First-principles data

1. amorphous InGaZnO$_{4}$ surface at a coverage of 6.9 OH per nm², surface O atom (bonded to Mo of the adsorbate; 1.9 Å above the adsorbate-free surface's top heavy atom) beside reacted MoF6 (turned into F6MoO (with O from the slab, on In and Zn)), coverage 0.86 per nm²: r2SCAN+rVV10 (remark: one small patch, and a learned potential made the glass; the surface is metastable, as it has a lower form; other products may be lower) surface–adsorbate O–Mo bond length 1.66 Å
2. bare anatase TiO2(101), O atom (in ClMoO2; bonded to Mo) of the adsorbed product of the step MoO2Cl2 → MoO2Cl* + Cl*, coverage 0.86 per nm²: r2SCAN+rVV10 (remark: the product may have lower forms) O-Mo bond distance 1.67 Å, height z (z = 0 at the top heavy atom of the adsorbate-free surface) 2.9 Å